{"compound": "SiH2Cl2* → SiHCl2* + H* over Ni-terminated δ-Ni2Si(100) (axes b < a < c) in the presence of 5.7 Cl per nm²", "system": "1.05 nm² surface supercell", "method": "optB88-vdW//rev-vdW-DF2", "remark": "the same calculation in rev-vdW-DF2 missed its lab check on clean surfaces' barriers", "transition-state energy referenced to the vapour-phase reactant [eV]": -0.87, "coverage-induced shift of the transition-state energy from its clean-surface value, both relative to the gas phase [eV]": 0.78}
{"compound": "bare (101) surface of anatase TiO2", "system": "O atom (bonded to C, and to Ti of the surface) of intact adsorbed EtCOOH, at a coverage of 0.86/nm²", "method": "PBEsol ΔSCF on r²SCAN+rVV10 geometries", "remark": "not checked against measurements", "gas-phase-referenced O 1s CLS (EtCOOH, O bonded to C) [eV]": -0.28}
{"compound": "(-111) face of monoclinic-phase HfO2 hydroxylated to 2.3 terminal and 2.3 bridging OH nm⁻² with 2.3 coadsorbed H2O nm⁻²", "system": "C atom (in C4F5; bonded to 2 C and F; C-C 1.35 to 1.43 Å, C-F 1.37 Å) of reacted hexafluorobutadiene (split into F (on Hf) and C4F5 (on O)), at a coverage of 0.76/nm²", "method": "PBEsol ΔSCF on r²SCAN+rVV10 geometries", "remark": "not checked against measurements; other products may be lower", "C 1s core-level shift (CLS) vs. C bonded to 2 C and F in gas-phase C4F6 [eV]": -2.71}
{"compound": "amorphous mixed oxide of indium, gallium and zinc in the atomic proportions 1:1:4", "system": "O atom (neighbours Ga at 1.94 Å (which has 4 O), Zn at 1.97 Å (4 O), Zn at 2.06 Å (4 O), Zn at 2.13 Å (4 O); 2.93 Å from the defect) at an O vacancy holding one H (charge +1; as H on metal; the missing O was bonded to 1 Ga and 2 Zn; nearest metals Ga at 1.8 Å, Zn at 2.1 Å, Zn at 2.8 Å, Zn at 3.2 Å and Zn at 3.3 Å)", "method": "HSE06 on r²SCAN geometries", "remark": "such values missed their lab check; a learned potential made the glass", "¹⁷O C_Q [MHz]": 2.75, "EFG asymmetry parameter η": 0.47}
{"compound": "amorphous mixed oxide of indium, gallium and zinc in the atomic proportions 1:1:2", "system": "In atom (bonded to 5 O; to 6 O without the defect; 2.06 Å from the defect) at an O vacancy (charge 0; the missing O was bonded to 1 In and 2 Zn; nearest metals Zn at 1.6 Å, Zn at 1.6 Å, In at 2.1 Å, Zn at 2.8 Å and In at 3.0 Å)", "method": "HSE06 on r²SCAN geometries", "remark": "such values missed their lab check, which had only other elements; a learned potential made the glass", "¹¹⁵In C_Q [MHz]": -130}
{"compound": "interstitial H near the interface of amorphous HfO2 on amorphous In2O3", "system": "3.2 Å into the amorphous In2O3 from interface 1, bonded to 1 O at charge +1, bonded to 1 In at charge -1", "method": "HSE06", "remark": "one site in one model; one charge is only metastable; includes a wider rearrangement of the stack; this method missed its lab check", "(+1/0) charge transition level above the a-In2O3 VBM [eV]": 6.60, "thermodynamic transition level (+1/0), energy below the conduction band minimum of amorphous In2O3 [eV]": -4.56, "(+1/0) charge transition level above the a-HfO2 VBM [eV]": 6.85, "thermodynamic transition level (+1/0), energy below the conduction band minimum of amorphous HfO2 [eV]": -1.29}
{"compound": "acid dissociation [Au(C2HO4)(H2O)] ⇌ [Au(C2O4)(H2O)]⁻ + H⁺ in water", "system": "ligand, in any protonation state: oxalate", "method": "ωB97M-V/SMD//B3LYP-D4 with no outer waters and a literature proton hydration energy", "remark": "this method missed its lab check; the method's mean absolute error on like measurements is 4.1 log units", "pK_a at 25 °C": 2.4, "ΔG°_rxn(25 °C) [kJ/mol]": 13.9}
{"compound": "the reaction ZrCpCl* → Zr(Cp)* + Cl* on Al-terminated D023-ZrAl3(110)", "method": "r²SCAN+rVV10//rev-vdW-DF2", "remark": "the same calculation in rev-vdW-DF2 missed its lab check", "forward activation barrier from the adsorbed reactant [eV]": 0.61}
{"compound": "O dangling bond on a single Si near the SiO2/Si(001) interface (model 3)", "system": "5.3 Å into the amorphous SiO2 from interface 1, total charge 0, reaction: O-H + H′2 → O-H′ + HH′", "method": "r²SCAN + harmonic transition-state theory", "remark": "one path at one site in one model; the products have a lower arrangement; only H's modes are counted; no tunnelling; the same calculation in HSE06 missed its lab check", "hydrogen/deuterium rate ratio of the back reaction at 125 °C": 3.0, "hydrogen/deuterium rate ratio of the back reaction at 400 °C": 2.5}
{"compound": "the gas-phase ligand exchange VCl4 + SiH2Cl2 → VHCl3 + SiHCl3", "method": "transition-state theory with Eckart tunneling on CCSD(T)//ωB97X-D3(BJ)", "remark": "not checked against measurements; its basis overbinds saddles with such heavy atoms, so the barrier is probably too low", "log₁₀[k_∞(100 °C)/(cm³ molec⁻¹ s⁻¹)]": -28.5, "log₁₀[k_∞(200 °C)/(cm³ molec⁻¹ s⁻¹)]": -25.6, "log₁₀[k_∞(300 °C)/(cm³ molec⁻¹ s⁻¹)]": -23.6, "log₁₀[k_∞(400 °C)/(cm³ molec⁻¹ s⁻¹)]": -22.2}
{"compound": "bare Ir(111)", "system": "reaction O2 → O* + O* (dissociative adsorption), 1.02 nm² cell", "method": "r²SCAN+rVV10", "transition-state interatomic distance of the O–O bond broken in the reaction [Å]": 1.67, "lower bound on ν_imag at the transition state [cm^-1]": 468}
{"compound": "carbon", "space_group": "Fd-3m, cubic", "system": "beryllium–silicon defect pair (Be_C–Si_C), charge -1, spin 1/2, about C3v symmetry, nucleus: C with 4 C at 1.53 to 1.55 Å, 4.95 Å from the atom with the most spin, mean of 3 alike", "method": "HSE06", "carbon-13 contact hyperfine coupling [MHz]": 18.4, "¹³C anisotropic hyperfine parameter b (A∥ = a + 2b) [MHz]": 1.93, "atomic spin population (Voronoi partitioning) [electrons]": 0.016, "s-orbital spin population in the atom's PAW sphere [electrons]": 0.003, "p-orbital spin population in the atom's PAW sphere [electrons]": 0.009}
{"compound": "zirconium(III) nitride", "space_group": "Fm-3m, cubic", "system": "magnesium atom occupying a zirconium lattice site", "method": "optB86b-vdW on r²SCAN geometries", "remark": "not checked against measurements", "solution energy of Mg relative to bulk Mg and bulk Zr [eV]": 1.40}
{"compound": "GaSb:Cd (F-43m, N_Cd = 5.5×10²⁰ cm⁻³, 3.12% of Ga sites)", "system": "neutral dopants in a periodic supercell, lattice constants fixed at the undoped r2SCAN+rVV10 values, without SOC", "method": "r2SCAN", "remark": "not checked against measurements", "Fermi energy measured down from the top of the valence band in the dopant-free host with as many holes and a uniform neutralizing background [eV]": 0.253}
{"compound": "elemental ruthenium", "space_group": "P6_3/mmc, hexagonal", "system": "manganese impurity atom on the (0001) facet, unreconstructed vicinal (01-19) surface with alternating A and B steps, mean terrace width 10.5 Å, Mn adatom attached to the close-packed B step (triangular microfacet), one Mn per 8.1 Å of step length", "method": "r²SCAN+rVV10 on rescaled PBEsol geometries", "remark": "relaxed with another moment than this method's; this functional magnetizes the slab", "μ(Mn) [μ_B]": 4.0}
{"compound": "bare, unpassivated (111) Cu2O", "system": "O atom (bonded to C, and to 2 Cu of the surface) of intact adsorbed Mo(CO)6, at a coverage of 0.81/nm²", "method": "r²SCAN ΔSCF on r²SCAN+rVV10 geometries", "remark": "its lab check passed, but had no case like this; another termination may be more stable; the surface is metastable, as it has a lower form; partly dissociated, with a bond stretched by over 18%; includes a rearrangement of the slab; a bond of the surface opens; less sure, as electrons probably drifted into a level that the hole pulls down", "E_B(O 1s) (adsorbate-free surface E_vac = 0, calibrated to one experimental line) [eV]": 536.47, "O 1s CLS relative to the substrate component [eV]": 0.73, "ΔBE_final(O 1s) vs. substrate peak [eV]": 0.62}
{"compound": "surface reaction MoO2I2_ads → MoOI2_ads + O_ads on Mo(321) with 7.2 × 10¹⁴ cm⁻² of preadsorbed CH3", "system": "1.11 nm² surface supercell", "method": "RPBE//rev-vdW-DF2", "remark": "the layer rearranges into a higher form than its reference, and a lower one may exist; the saddle has no imaginary mode on a rigid slab; the search may have missed a lower arrangement of the layer", "forward activation barrier from the adsorbed reactant [eV]": 0.71}
{"compound": "β-Si3N4(0001) with Cl and NH coverages of 6.0 and 6.0 nm⁻²", "system": "etch step (*N)2(*NH)SiCl + HF(g) + HF(g) → (*N)2SiClF + *NH2 + HF(g) (HF breaking the Si-N back bond (to *NH), with a second HF as the proton's relay), 1.50 nm² supercell", "method": "rev-vdW-DF2//r²SCAN+rVV10", "remark": "not checked against measurements; the path runs on past a lower adduct", "ΣE(isolated products) − ΣE(isolated reactants) [eV]": 1.25, "ΔE (separated reactants → adsorbed products) [eV]": 0.97, "E_des of the gaseous product [eV]": 0.28}
{"compound": "amorphous mixed oxide of indium, gallium and zinc in the atomic proportions 5:1:3", "system": "metal with a share of the trapped electrons at an O vacancy (charge 0)", "method": "HSE06 ΔSCF on r²SCAN geometries", "remark": "not checked against measurements; a learned potential made the glass; some sites may ionize in a larger cell; some sites aren't minima in HSE06", "mean In 3d binding energy of the 9 sites bound to 5 O minus that of all In atoms in the defect-free film [eV]": -0.42, "average Zn 2p chemical shift at 8 zinc sites from the mean zinc binding energy in the defect-free film [eV]": 0.04, "minimum Zn 2p core-level binding-energy shift over 8 Zn sites (relative to the Zn mean in the defect-free film) [eV]": -0.25, "E_b(Zn 2p, highest of 8 Zn sites) − E_b(Zn 2p, defect-free film mean) [eV]": 0.48, "dispersion (1 s.d.) of zinc 2p core-level shifts among the 8 such sites occupied by zinc [eV]": 0.23}
{"compound": "amorphous indium gallium oxide with an atomic In:Ga ratio of 3:1", "system": "Ga atom (neighbours O at 1.86, 1.87, 1.97 and 2.01 Å; H at 1.69 Å; nearest metal In at 3.19 Å; 1.69 Å from the defect) at an O vacancy holding one H (charge +1; as H on metal; the missing O was bonded to 3 In and 1 Ga; nearest metals Ga at 1.8 Å, In at 2.2 Å, In at 2.3 Å, In at 2.8 Å and Ga at 3.4 Å)", "method": "LAK on r²SCAN geometries", "remark": "such values missed their lab check; a learned potential made the glass", "⁷¹Ga quadrupole coupling constant (C_Q) [MHz]": -18.1, "EFG asymmetry parameter η": 0.88}
{"compound": "reaction of TiI4 with CH3CH2OH to form Ti(CH3CH2O)I3 and HI in the gas phase", "method": "r²SCAN-D4//ωB97X-D3(BJ)", "remark": "the same calculation in ωB97M-V missed its lab check on activation energies", "enthalpy barrier at 298 K with respect to the free reactants on the singlet potential energy surface [kJ/mol]": 7.8}
{"compound": "bare SnO2(110) in the rutile structure", "system": "ordered monolayer of the phosphonic acid C11H25O3P (R-PO(OH)2 → RPO3H* + H*, R = undecyl, H* on a surface anion), areal density 4.66 nm⁻², 2-molecule supercell", "method": "rev-vdW-DF2", "remark": "not checked against measurements; sensitive to the slab's thickness; not every molecule is bonded to the surface; a proton has passed between the heads, so the equation gives their average form", "reaction energy per molecule relative to the uncoated surface and gas-phase molecules (negative = favorable) [eV]": -3.38, "area-normalized reaction energy with respect to the uncoated substrate and the vapor (negative values favorable) [eV/nm²]": -15.7}
{"compound": "bare monoclinic ZrO2(-111)", "system": "reaction Ti(NMe2)4 → Ti(NMe2)3* + NMe2* (dissociative adsorption), 1.33 nm² cell", "method": "rev-vdW-DF2//r²SCAN+rVV10", "remark": "r2SCAN+rVV10 missed its lab check on barriers; a higher saddle may lie on the way", "ΔE‡ relative to the adsorbed reactants [eV]": 0.69, "energy of the transition state with respect to the infinitely separated reactants [eV]": -1.82, "backward energy barrier [eV]": 0.05, "effective activation barrier E_eff (maximum height of any state above any preceding state) [eV]": 0.69}
{"compound": "ligand-exchange pathway from ScH2Cl + AlH3 to ScH3 + AlH2Cl in the gas phase", "method": "ωB97X-D3(BJ)", "distance between the newly bonded Sc and H atoms in the first product [Å]": 1.82, "MBO(Sc–H) for the new bond in the first product": 0.96, "partial atomic charge (Hirshfeld) on Sc in product 1 [e]": 0.73, "interatomic distance R(Al-Cl) of the newly created bond in the second product [Å]": 2.10, "Mayer bond index for the Al-Cl bond formed in the second product": 1.18, "Hirshfeld charge on Al in the second product [e]": 0.52}
{"compound": "S substituting for Co at the coincidence interface of Si-terminated CoSi2(111) with N-terminated wurtzite AlN(000-1)", "system": "solute replacing Co, d = 1.5 Å from the interface plane, solute density 1/1.10 nm⁻², coincidence cell 9:13, twist 13.9°, ε(AlN) = 0.7%, 0.7%", "method": "r2SCAN", "remark": "not checked against measurements; an idealized interface, with no sites tried inside the AlN", "energy change on moving the solute from a substitutional site in bulk CoSi2 to the segregation site [eV]": 0.19}
{"compound": "aqueous Zr(OH)3-OZr(OH)3 + H2PO4⁻ reaction (Zr–O cleavage, ZrO2 cluster model)", "system": "3 extra explicit H2O, [etchant] = 1 M, incoming ligand coordinates to the metal first", "method": "ωB97M-V/C-PCM//B3LYP-D4", "remark": "this method missed its lab check; includes the metal's uptake of water; the metal may hold too few waters; forms with a further bridge, which can be much lower, were left out", "ΔG_RC relative to isolated reactants (T = 25 °C) [kJ/mol]": -119.9, "Gibbs free energy of the first transition state (Zr-O bond formation and H transfer) relative to the separated reactants at 25 °C [kJ/mol]": -107.6, "Gibbs free energy of the second intermediate (bond intact, new non-water ligand on the metal) relative to the separated reactants at 25 °C [kJ/mol]": -118.5, "free energy at 25 °C of the third activated complex (cleavage of the Zr-O bond) with the separated reactants taken as zero [kJ/mol]": -106.2, "product-complex free energy at 25 °C, referenced to the free reactants [kJ/mol]": -134.4}
{"compound": "single W adatom on Al(111) with 0.25 ML Zr substituted into the top layer", "method": "r²SCAN+rVV10", "remark": "the adatom is only metastable, as it can enter the surface; the adatom is metastable, as it's lower once it enters or rearranges the surface; functionals disagree on its spin; the added element's arrangement is assumed", "exchange-reaction energy with a surface atom [eV]": -2.935}
{"compound": "sapphire (aluminum(III) oxide)", "system": "zirconium–zirconium defect pair (Zr_Al–Zr_Al), charge +1, spin 1/2, about D3 symmetry, nucleus: Zr with 6 O at 2.02 to 2.16 Å, part of the defect and with the most spin, mean of 2 alike", "method": "HSE06", "remark": "hardly checked against measurements for such a metal; much of the isotropic part may be the PAW potential's error; the isotropic part is numerically unsure by about 3 MHz; the orbital term is left out, and may be large; the isotropic part lacks core polarization", "smallest-magnitude principal value of the ⁹¹Zr hyperfine tensor [MHz]": 11.2, "A(⁹¹Zr) principal value (middle in magnitude) [MHz]": 37.6, "A(⁹¹Zr) principal value (largest in magnitude) [MHz]": 37.6}
{"compound": "Ti on one top-plane N site of the N-terminated ε-TaN(10-11) surface", "system": "structural relaxation displaces titanium from the site", "method": "rev-vdW-DF2", "remark": "magnetic, but relaxed without spin", "distance from the titanium atom to its nearest tantalum neighbor [Å]": 2.62}
{"compound": "cyclo[C(CHC)CHCHCHCH](ads) → cyclo[C(CHC)CCHCHCH](ads) + H(ads) over Al-terminated Ni2Al3 (10-11)", "method": "rev-vdW-DF2", "TS C···H distance (bond cleavage) [Å]": 1.64, "rigid-slab imaginary frequency at the first-order saddle point, given as a positive number [cm^-1]": 1279, "net Bader charge of the adsorbate at the transition state [e]": -3.68, "ΔE_ZPE‡ for the forward reaction [eV]": -0.18}
{"compound": "gaseous InClBr", "system": "name: bromochloroindium", "method": "binary-encounter-Bethe (BEB) theory on G0W0 levels//ωB97X-D3(BJ)", "remark": "this method missed its lab check", "maximum total electron-impact ionization cross section [Å²]": 12.1}
{"compound": "the gas-phase protolysis Si(CH3)(N(CH3)2)(OCH3)2 + CH3OH → Si(N(CH3)2)(OCH3)3 + CH4", "method": "transition-state theory with Eckart tunneling on PW6B95-D3(BJ)//ωB97X-D3(BJ)", "remark": "the same calculation in ωB97M-V missed its lab check on rates", "log₁₀[k_∞(100 °C)/(cm³ molec⁻¹ s⁻¹)]": -38.5, "log₁₀[k_∞(200 °C)/(cm³ molec⁻¹ s⁻¹)]": -33.8, "log₁₀[k_∞(300 °C)/(cm³ molec⁻¹ s⁻¹)]": -30.7, "log₁₀[k_∞(400 °C)/(cm³ molec⁻¹ s⁻¹)]": -28.4}